Simulation summary

We ran r²SCAN+rVV10 on WK2Br6 (I4/m, #87) and found that its net moment is 0.00 μB/atom.
When NbNiTe2 (Pmna, #53) is calculated with r2SCAN, the density is 7.09 g/cm³, the energy above competing phases is -32 meV/atom, the cohesive energy is 4.40 eV/atom and the states at Fermi level is 0.52 per eV per atom.
When Ni2MnTa (I-4m2, #119) is calculated with PBE, the net moment is 0.77 μB/atom.
When ReGa2Ge (P21/c) is calculated with PBE, the volume is 18.7 Å³/atom.